Simulation summary

CsNa2Au3Sb2 (R-3m)
functional: r2SCAN+rVV10
average partial charge on cesium by Bader partitioning: 0.68 e
average partial charge on sodium by Bader partitioning: 0.84 e
average partial charge on gold by Bader partitioning: -0.52 e
average partial charge on antimony by Bader partitioning: -0.40 e

Ag-Zn-Sn compound Ag4ZnSn (P4/mmm)
functional: r²SCAN
volume-specific absorption cross-section σ_abs/V of a small sphere in H₂O (400–700 nm): 11 μm²/μm³
volume-specific absorption cross-section σ_abs/V of a small sphere in H₂O (700–1350 nm): 2.4 μm²/μm³

Sr2OSe (P2_1/c)
functional: r2SCAN+rVV10 shifted to the HSE06 gap
long-wavelength limit of the optical refractive index n∞: 2.04
optical permittivity ε_opt: 4.17
RI at 589 nm: 2.11
static electronic birefringence: 0.009
double refraction for 589 nm light: 0.011
Abbe number (νd): 20

AgAsSeO6 (P312)
functional: r2SCAN shifted to the HSE06 gap
theoretical offset of the absorption onset above the band gap: 0.79 eV
direct absorption edge (α = 10 μm⁻¹): 3.61 eV
absorption coefficient at 589 nm from direct transitions: 0.00 per μm
theoretical maximum power conversion efficiency of a 0.5 μm thick solar cell from direct absorption: 4.6 %

Mo-Rh-Ga compound MoRh6Ga (P4/mmm)
functional: r²SCAN
partial DOS of Mo 4d states at EF per eV and Mo atom: 0.76
partial DOS of Rh 4d states at EF per eV and Rh atom: 0.65
partial DOS of Ga 4s states at EF per eV and Ga atom: 0.065
partial DOS of Ga 4p states at EF per eV and Ga atom: 0.11

SrZr(PO4)2 (P-1)
functional: r²SCAN
valence-band hole effective mass at an angle of 16° to a: 3.6 m_e
hole effective mass mh* at 19° from the (001) normal: 4.4 m_e
hole effective mass at 20° from the normal to the ac plane: 19 m_e

C4H10ClNO3 (P2_1)
functional: r2SCAN+rVV10
number of electrons in occupied 2p states per C atom: 2.6
carbon 2p band centre (filled states only, valence band top at zero): -4.83 eV
number of electrons in occupied 1s states per H atom: 0.6
hydrogen 1s band centre (filled states only, valence band top at zero): -5.35 eV
number of electrons in occupied 2p states per O atom: 4.6
oxygen 2p band centre (filled states only, valence band top at zero): -3.15 eV

W2Ir9Pt (P4/mmm)
functional: r²SCAN
mean Bader basin volume V_Bader of W: 11.7 Å^3
mean Bader basin volume V_Bader of Ir: 15.0 Å^3
mean Bader basin volume V_Bader of Pt: 15.2 Å^3

Mg-Pd-Ga compound Mg2Pd3Ga (Cmmm)
functional: r²SCAN
enthalpy of formation: -0.71 eV atom⁻¹

Ni-Ru-Ga-Al compound NiRuGaAl (Pmmm)
functional: r²SCAN
ε2 at 0.5 eV excluding the intraband (Drude) term: 15
ε2 at 0.75 eV excluding the intraband (Drude) term: 17
ε2 at 1 eV excluding the intraband (Drude) term: 18
ε2 at 1.25 eV excluding the intraband (Drude) term: 21
ε2 at 1.5 eV excluding the intraband (Drude) term: 24
ε2 at 2 eV excluding the intraband (Drude) term: 19

YMgAuZn (F-43m)
functional: r²SCAN
modulus of elasticity in shear: 28.5 GPa
Young's modulus: 76.3 GPa
Poisson's ratio ν: 0.34
density ρ: 7.79 g/cm^3
bulk modulus under hydrostatic loading: 79.8 GPa
AU: 0.33

sodium thallium neptunium chloride Na2TlNpCl6 (R3)
functional: HSE06
theoretical minimum direct band gap: 3.84 eV